Crystal	Space group	Functional	Result
orthorhombic LiMnS2	Pnnm	r2SCAN meta-GGA	separation of the two highest valence bands in the VBM spin channel 0.00 eV
Na3Dy3PaS8	R-3m	r2SCAN meta-GGA	separation of the two highest valence bands in the VBM spin channel 2.34 eV; energy separation between the spin-up and spin-down valence-band maxima 2.33 eV
GdErO2Br2	P4mm	r2SCAN+rVV10	separation of the two highest valence bands in the VBM spin channel 0.04 eV
orthorhombic Na2MnF4	Pbam	r2SCAN+U	separation of the two highest valence bands in the VBM spin channel 0.36 eV
usovite-type Ba2CaCuV2F14	-	r2SCAN+U	separation of the two highest valence bands in the VBM spin channel 0.00 eV; energy separation between the spin-up and spin-down valence-band maxima 1.61 eV
monoclinic K2Ca2OsO6	C2/m	r2SCAN meta-GGA	separation of the two highest valence bands in the VBM spin channel 0.06 eV
orthorhombic LiNiAsO4	Imma	r2SCAN+U	separation of the two highest valence bands in the VBM spin channel 0.09 eV
monoclinic Cs3LiV2Cl9	C2/m	r2SCAN+U+rVV10	separation of the two highest valence bands in the VBM spin channel 0.41 eV